{"formula": "Al2PSb", "sg": "P3m1", "xc": "GGA-PBE", "lowest optical phonon at the zone centre (negative if imaginary) [cm⁻¹]": 69.27}
{"formula": "AgAlSSe", "sg": "R3m", "case": "+1.5% biaxial strain in the (0001) plane", "xc": "GGA-PBEsol", "lowest optical phonon at the zone centre (negative if imaginary) [cm⁻¹]": 45.53}
{"formula": "LiCuS", "sg": "P63/mmc", "case": "+1% biaxial strain in the (0001) plane", "xc": "GGA-PBE", "lowest optical phonon at the zone centre (negative if imaginary) [cm⁻¹]": 47.83}
{"formula": "CdZn2S2Se", "sg": "P3m1", "case": "on the lattice of MgZn2S2Se", "xc": "GGA-PBEsol", "lowest optical phonon at the zone centre (negative if imaginary) [cm⁻¹]": 41.34, "mean electronic relative permittivity": 6.620, "long-wavelength refractive index (mean over directions)": 2.573}
{"formula": "SnSiGe", "sg": "Cm", "xc": "GGA-PBE", "lowest optical phonon at the zone centre (negative if imaginary) [cm⁻¹]": 59.76}
{"formula": "Gd2AuSn4", "sg": "P-4m2", "xc": "SevenNet-0 (machine-learned potential)", "lowest optical phonon at the zone centre (negative if imaginary) [cm⁻¹]": 36.20}
{"formula": "Cd2AuAg", "sg": "Fm-3m", "xc": "GGA-PBE", "lowest optical phonon at the zone centre (negative if imaginary) [cm⁻¹]": 74.42}
{"formula": "Cu2O", "sg": "R-3m", "xc": "PET-OMAD-S (machine-learned potential)", "lowest optical phonon at the zone centre (negative if imaginary) [cm⁻¹]": 91.15}
{"formula": "HfZr2VO8", "sg": "Amm2", "xc": "MACE-MPA-0 (machine-learned potential)", "lowest optical phonon at the zone centre (negative if imaginary) [cm⁻¹]": -204.8}
{"formula": "TiSe2", "case": "free-standing 2D crystal", "xc": "r²SCAN+SOC", "lowest optical phonon at the zone centre (negative if imaginary) [cm⁻¹]": 122.7}
{"formula": "Ga3AlAs4", "sg": "Amm2", "xc": "r²SCAN", "lowest optical phonon at the zone centre (negative if imaginary) [cm⁻¹]": 63.07}
{"formula": "TiCoCuAl", "sg": "P4mm", "xc": "PET-OMat-S (machine-learned potential)", "lowest optical phonon at the zone centre (negative if imaginary) [cm⁻¹]": 142.6}
{"formula": "high quartz (SiO2)", "xc": "GGA-PBEsol", "lowest optical phonon at the zone centre (negative if imaginary) [cm⁻¹]": -65.16}
{"formula": "Al3NPAs", "sg": "Imm2", "xc": "r²SCAN", "lowest optical phonon at the zone centre (negative if imaginary) [cm⁻¹]": 114.3}
{"formula": "half-Heusler HfPtGe", "sg": "F-43m", "xc": "rSCAN", "lowest optical phonon at the zone centre (negative if imaginary) [cm⁻¹]": 171.9}
{"formula": "WC-type VN", "sg": "P-6m2", "xc": "GGA-PBE", "lowest optical phonon at the zone centre (negative if imaginary) [cm⁻¹]": 544.5}
{"formula": "SrPbHfTiO6", "sg": "Pmmm", "xc": "GGA-PBE", "lowest optical phonon at the zone centre (negative if imaginary) [cm⁻¹]": -256.3}
{"formula": "gamma-TiCu", "sg": "P4/nmm", "xc": "GGA-PBEsol", "lowest optical phonon at the zone centre (negative if imaginary) [cm⁻¹]": 182.7}
{"formula": "zinc-blende SiC", "case": "+1.5% biaxial strain in the (001) plane", "xc": "revPBE", "lowest optical phonon at the zone centre (negative if imaginary) [cm⁻¹]": 746.6}
{"formula": "In2GaAlAs4", "sg": "Pmm2", "case": "on the lattice of In2GaAlSb4", "xc": "GGA-PBEsol", "lowest optical phonon at the zone centre (negative if imaginary) [cm⁻¹]": 54.76}
{"formula": "ZrSnO4", "sg": "Cmmm", "xc": "r²SCAN+rVV10", "lowest optical phonon at the zone centre (negative if imaginary) [cm⁻¹]": 116.6}
{"formula": "B4Al2P5As", "sg": "Pmm2", "xc": "GGA-PBEsol", "lowest optical phonon at the zone centre (negative if imaginary) [cm⁻¹]": 82.56}
{"formula": "ZrSiO4", "sg": "Cmmm", "case": "on the lattice of GeSiO4", "xc": "PET-MAD-S 1.6 (machine-learned potential)", "lowest optical phonon at the zone centre (negative if imaginary) [cm⁻¹]": -196.1}
{"formula": "In2GaP3", "sg": "Imm2", "case": "+2.25% shear strain between [010] and [001]", "xc": "r²SCAN", "lowest optical phonon at the zone centre (negative if imaginary) [cm⁻¹]": 70.44}